Within HSE, Pb2CdS3 in #71 (remark: doubtful) is found to have an electron effective mass m* of 0.21 mₑ.
Within HISS, MnHfF6 in #2 (remark: doubtful) is found to have an electron effective mass m* of 0.63 mₑ.